{"formula": "S2Sn", "sg": "Fd-3m, no. 227", "case": "(001)-oriented surface, 10.3 Å thin film", "xc": "DFT (PBEsol)", "average nearest-neighbor distance [Å]": 2.522, "z_max − z_min of the slab's atomic positions [Å]": 8.251, "minimum distance between any two atoms [Å]": 2.464}
{"formula": "Au2O3", "sg": "Fdd2, no. 43", "case": "(010)-oriented surface, 6.4 Å thin film", "xc": "r2SCAN meta-GGA", "average nearest-neighbor distance [Å]": 1.970, "z_max − z_min of the slab's atomic positions [Å]": 5.212, "minimum distance between any two atoms [Å]": 1.945}
{"formula": "RuPt4", "sg": "Immm", "case": "(001) surface, 6.9 Å film", "xc": "DFT (PBEsol)", "average nearest-neighbor distance [Å]": 2.640, "z_max − z_min of the slab's atomic positions [Å]": 5.218, "minimum distance between any two atoms [Å]": 2.609}
{"formula": "PdNi5", "sg": "P2/m", "case": "(001) surface, 6.1 Å film", "xc": "DFT (PBEsol)", "average nearest-neighbor distance [Å]": 2.467, "z_max − z_min of the slab's atomic positions [Å]": 4.147, "minimum distance between any two atoms [Å]": 2.455}
{"formula": "C2GeSi3", "sg": "I-4m2, no. 119", "case": "(100)-oriented surface, 6.5 Å thin film", "xc": "DFT (PBEsol)", "average nearest-neighbor distance [Å]": 1.940, "z_max − z_min of the slab's atomic positions [Å]": 5.675, "minimum distance between any two atoms [Å]": 1.818}
{"formula": "Nb3O10Ta", "sg": "Pm, no. 6", "xc": "r2SCAN meta-GGA", "remark": "doubtful", "average nearest-neighbor distance [Å]": 1.851}
{"formula": "MoNW", "sg": "R3m, no. 160", "case": "(11-20)-oriented surface, 5.7 Å thin film", "xc": "DFT (PBEsol)", "average nearest-neighbor distance [Å]": 2.011, "z_max − z_min of the slab's atomic positions [Å]": 4.408, "minimum distance between any two atoms [Å]": 1.954}
{"formula": "CdMgS4Zn2", "sg": "P3m1, no. 156", "case": "(11-20)-oriented surface, 3.9 Å thin film", "xc": "DFT (PBEsol)", "average nearest-neighbor distance [Å]": 2.303, "z_max − z_min of the slab's atomic positions [Å]": 2.565, "minimum distance between any two atoms [Å]": 2.243}
{"formula": "Li", "case": "thin film exposing the (11-20) face, thickness ~8 Å, Sc replacing the outermost Li atoms", "xc": "DFT (PBEsol)", "average nearest-neighbor distance [Å]": 2.984, "out-of-plane distance between the outermost atoms [Å]": 6.527, "nearest-neighbour separation between a substitutional atom and the host film [Å]": 3.052}
{"formula": "FeAs2", "sg": "Pnnm", "case": "(010) surface, 15.0 Å film", "xc": "DFT (PBE)", "remark": "doubtful", "average nearest-neighbor distance [Å]": 2.340, "z_max − z_min of the slab's atomic positions [Å]": 13.80, "minimum distance between any two atoms [Å]": 2.250}
{"formula": "Hf2Zr2Te3S2Se3", "case": "sheet", "xc": "DFT (PBEsol)", "average nearest-neighbor distance [Å]": 2.655, "out-of-plane distance between the outermost atoms [Å]": 3.914, "unit-cell parameter a [Å]": 3.709, "b-axis lattice constant [Å]": 13.04, "avg. distance from S to its 3 NNs [Å]": 2.521, "avg. distance from Te to its 3 NNs [Å]": 2.886}
{"formula": "Al5As3P2", "sg": "I-4m2, no. 119", "case": "(100)-oriented surface, 4.0 Å thin film", "xc": "r2SCAN meta-GGA", "average nearest-neighbor distance [Å]": 2.331, "z_max − z_min of the slab's atomic positions [Å]": 2.959, "minimum distance between any two atoms [Å]": 2.279}